DFT (PBEsol) gives a Sb dopant on a Sn site in ZrSnTe4 in P-3m1, No. 164 (sublattice concentration 1/4) (remark: doubtful: it includes the strain energy of another functional's geometry) a substitution energy of 0.32 eV.
DFT (PBE) predicts that a Si dopant on an Al site in ordered In0.5Al0.5P in P-4m2, No. 115 (sublattice concentration 1/8) (remark: doubtful) has a substitution energy of 2.05 eV.
r2SCAN meta-GGA predicts that a N dopant on an O site in TiO2-II (sublattice concentration 1/16) (remark: doubtful: it includes the strain energy of another functional's geometry) has a substitution energy of 5.03 eV.
DFT-LDA gives a Ga dopant on a Sn site in ordered Sn0.125Si0.375Ge0.5 in Amm2, No. 38 (-2% biaxial strain in the (001) plane, 1/4 doping) a substitution energy of -0.10 eV.
DFT (PBEsol) gives Sb substituting for Nb in TaNbCN in R3m (1 in 7) (remark: doubtful: it includes the strain energy of another functional's geometry) a substitution energy of 6.12 eV.
DFT-LDA predicts that a Sn dopant on a Ge site in ScGaGeSiO7 in P1, No. 1 (sublattice concentration 1/4) (remark: doubtful: it includes the strain energy of another functional's geometry) has a substitution energy of 0.71 eV.
DFT (PBEsol) gives V substituting for Hf in AlB2-type HfB2 in P6/mmm (1 in 8) a substitution energy of 1.59 eV.
PET-OMAD-S+D3(BJ) (machine-learned potential) predicts that an I dopant on a Se site in WSeTe in P-6m2, No. 187 (sublattice concentration 1/8) has a substitution energy of 1.17 eV.
PET-OMat-S (machine-learned potential) gives Al substituting for Sn in SnGe7 in P3m1 (1 in 4) a substitution energy of -0.10 eV.
DFT (PBE) predicts that a Sb dopant on a Se site (site 2 of 7) in ordered WSe1.75Te0.25 in P3m1, No. 156 (sublattice concentration 1/28) (remark: doubtful: it includes the strain energy of another functional's geometry) has a substitution energy of 2.15 eV.
r2SCAN+rVV10 gives Sb substituting for Pt in TiPtS2Se2 in P-3m1 (1 in 4) (remark: doubtful: it includes the strain energy of another functional's geometry) a substitution energy of 0.92 eV.
PET-OMat-S (machine-learned potential) gives an As dopant on a S site in Ag3SBr in R3, No. 146 (sublattice concentration 1/7) a substitution energy of 1.11 eV.